Within G0W0@HSE06, monoclinic Mo2BaTeO9 is found to have a smallest direct quasiparticle gap from G0W0 on top of HSE06 of 5.17 eV and a G0W0 offset of the lowest direct gap above the band gap (HSE06 starting point) of 0.05 eV. Within G0W0@HSE06, pyrite-type RuS2 in #205 is found to have a smallest direct quasiparticle gap from G0W0 on top of HSE06 of 1.72 eV and a G0W0 offset of the lowest direct gap above the band gap (HSE06 starting point) of 0.32 eV. As measured, it has a smallest direct gap of 1.85 eV. anti-K2NiF4-type Ca4Sb2O was studied in G0W0@HSE06, where its smallest direct quasiparticle gap from G0W0 on top of HSE06 equals 2.41 eV and its G0W0 offset of the lowest direct gap above the band gap (HSE06 starting point) equals 0.23 eV. Within G0W0@HSE06, Sn2K2Se5 in #15 is found to have a smallest direct quasiparticle gap from G0W0 on top of HSE06 of 2.29 eV and a G0W0 offset of the lowest direct gap above the band gap (HSE06 starting point) of 0.12 eV.